SrRuO3 [Pnma], (010) surface by DFT (r2SCAN) -> meta-GGA (r2SCAN) adsorption energy for *H -0.915 eV, CO adsorption energy (r2SCAN) -2.11 eV, r2SCAN adsorption energy of H relative to that of CO 1.20 eV
Ca2Ga2GeO7 [P2_1] by r²SCAN+rVV10 -> rigidity modulus 38 GPa, Young's modulus 101 GPa
Ge3As2Se6 [R-3m], (0001) surface plane by HSE06, as a correction to r²SCAN+rVV10 -> ionization energy I from DFT-HSE06 4.67 eV, hybrid-functional (HSE06) electron affinity at the most stable facet 4.18 eV
MoCoAs [Pnma] by DFT (r2SCAN) -> magnetization M 0.02 μB per atom
SrIrO4 [C2/c] by DFT (r2SCAN) -> theoretical density 6.32 g/cm^3, formation energy ΔEcp relative to the most competing phases 22 meV per atom, E_coh 5.00 eV per atom
Hf3ZrN [P2/m] by r²SCAN+rVV10 -> atomic volume 18.5 A^3/atom
MnCu3 [Pm-3m] by DFT (r2SCAN) -> rigidity modulus 53 GPa, Young's modulus 142 GPa
Hf2TiN2 [Immm], neutral N monovacancy by DFT (r2SCAN) -> change in net spin moment caused by a single vacancy 0.00 μB
CaSnF6 [R-3] by hybrid DFT (HSE06) -> computed E_gap 8.14 eV
CoRh3Al10 [P6_3/mmc] by DFT (r2SCAN) -> magnetization M 0.00 μB per atom
Ba2ZnGe2S7 [P-421m] by r²SCAN+rVV10 -> atomic volume 26.8 A^3/atom
K2HgSnS4 [I-42m] by r²SCAN+rVV10 -> theoretical density 4.35 g/cm^3, formation energy ΔEcp relative to the most competing phases -15 meV per atom, E_coh 3.20 eV per atom
Mn2Al13 [P-1], (012) surface plane by DFT (r2SCAN) -> vacuum work function 4.24 eV
Li8TaNb7O24 [R3], Ga on Nb's site by r²SCAN, against HSE06's band edges -> donor ionisation energy (EC − ED) 3.61 eV, acceptor ionisation energy (EA − EV) 1.43 eV, deepest defect transition level, from the nearer of the VBM and CBM 1.43 eV, peak emission energy Eem of the defect 1.83 eV, classical capture barrier 0.59 eV
ErPt2Si2 [P4/nmm], (101) surface plane by DFT (r2SCAN) -> vacuum work function 3.53 eV
Cd4ZnS5 [R3m] by DFT (r2SCAN) -> magnetization M 0.00 μB per atom
LaPt3 [Pm-3m] by DFT (r2SCAN) -> theoretical density 16.08 g/cm^3, E_coh 6.12 eV per atom, total density of states (TDOS) at EF 0.583 per eV per atom
AgTe5 [Cmcm], (023) surface plane by r²SCAN+rVV10 -> γ_surf 0.36 J/m²
K2Zn3S4 [Ibam] by DFT (r2SCAN) -> heat of formation -1.15 eV per atom
UIrGa5 [P4/mmm] by DFT (PBEsol) -> heat of formation -0.43 eV per atom
CrNbI6 [P-31m] by DFT (r2SCAN) -> rigidity modulus 4 GPa, Young's modulus 11 GPa
SrPt6B4 [P-3m1], (11-20) surface plane by DFT (r2SCAN) -> vacuum work function 4.57 eV
Cu32Cd15FeO64 [I-4] by r²SCAN+U -> theoretical density 6.73 g/cm^3, formation energy ΔEcp relative to the most competing phases 11 meV per atom, total density of states (TDOS) at EF 0.08 per eV per atom
Sc5Te8 [C2/m] by DFT (r2SCAN) -> heat of formation -1.36 eV per atom